DFT-r2SCAN predicts that YCoAl11 (No. 12) has a volume-normalized absorption cross section of a small nanosphere in water (400–700 nm) of 8.3 μm²/μm³ and a volume-normalized absorption cross section of a small nanosphere in water (700–1350 nm) of 2.3 μm²/μm³.
r2SCAN+rVV10 shifted to the HSE06 gap predicts that CsRb2Cl3 (No. 71) has a direct absorption onset at α = 1 μm⁻¹ of 6.31 eV, a theoretical absorption onset relative to the band gap of 0.06 eV, a direct absorption onset at α = 10 μm⁻¹ of 7.02 eV, an optical absorption coefficient for vertical transitions at a wavelength of 589 nm of 0.00 per μm and an ideal solar cell efficiency for a 0.5 μm thick absorber with direct absorption only of 0.0 %.
DFT-r2SCAN gives SrPd3Al2 (No. 191) an average volume per atom of 18.5 Å^3/atom.
r2SCAN+U shifted to the HSE06 gap gives Li2Fe3(P2O7)2 (No. 14) a direct absorption onset at α = 1 μm⁻¹ of 4.66 eV, a theoretical absorption onset relative to the band gap of 0.66 eV, a direct absorption onset at α = 10 μm⁻¹ of 6.60 eV, an optical absorption coefficient for vertical transitions at a wavelength of 589 nm of 0.00 per μm and an ideal solar cell efficiency for a 0.5 μm thick absorber with direct absorption only of 0.0 %.
DFT-r2SCAN predicts that Ca2NiPt4Si3 (No. 115) has a formation energy per atom of -0.91 eV/atom.
DFT-r2SCAN gives Ca3Ag8Sn (No. 160) a real part of the dielectric constant at a wavelength of 633 nm of -12 and an imaginary part of the dielectric function at 633 nm of 14.
r2SCAN+rVV10 predicts that Sn2SbTe (No. 166) has a bare intraband plasma frequency ħω_p of 6.82 eV, a lowest bare plasma energy over all polarisations of 6.40 eV, a lowest plasmon energy of 14.99 eV, a plasmonic FOM (−Re ε/Im ε) at 633 nm of 0.55, a solar absorptance of an opaque sample of 25 % and a daylight transmittance of a 10 nm film of 12 %.
DFT-r2SCAN predicts that Nb5As3 (No. 62) has a stiffness coefficient c44 of 112 GPa, a stiffness coefficient c55 of 74.7 GPa and a stiffness coefficient c66 of 111 GPa.
DFT-r2SCAN gives Sr2PdCu2 (No. 12) an average volume per atom of 24.8 Å^3/atom.
r2SCAN+rVV10 shifted to the HSE06 gap predicts that Tl2ReI2Cl4 (No. 12) has a refractive index in the long-wavelength limit of 2.27, an electronic part of the relative permittivity (εel) of 5.15, a RI at 589 nm of 2.44, a birefringence in the long-wavelength limit of 0.071, a birefringence Δn at 589 nm of 0.130 and a direct absorption onset at α = 1 μm⁻¹ of 2.56 eV.
r2SCAN+rVV10 gives Sr2RhIrSi2 (No. 115) a bulk modulus B of 43 GPa.
DFT-r2SCAN gives Ni5AlSi2 (No. 55) a width of the photon-energy range with hyperbolic dispersion of 0.00 eV and an absorptive part ε2 of the interband dielectric function averaged from 800 to 2500 nm of 35.
r2SCAN shifted to the HSE06 gap + spin-orbit coupling gives CsRb2Pb2Br7 (No. 12) a refractive index in the long-wavelength limit of 2.02, an electronic part of the relative permittivity (εel) of 4.09, a RI at 589 nm of 2.20, a birefringence in the long-wavelength limit of 0.085, a birefringence Δn at 589 nm of 0.150 and a direct absorption onset at α = 1 μm⁻¹ of 1.64 eV.
DFT-r2SCAN predicts that Ba3Pd7Ga2 (No. 166) has a 4p orbital population per Ga atom (occupied states) of 2.2 and an occupied Ga 4p band center relative to the Fermi level of -3.34 eV.
DFT-r2SCAN predicts that Sr3MgZn (No. 63) has a theoretical Eg of 0.00 eV.
DFT-r2SCAN gives Rb2KRhH6 (No. 225) a density of states effective mass for electrons of 1.3 m_0, a Nc at 300 K of 3.9e+19 cm⁻³, an energy distance from the lowest conduction band to the next of 1.35 eV and a VB1–VB2 splitting of 0.00 eV.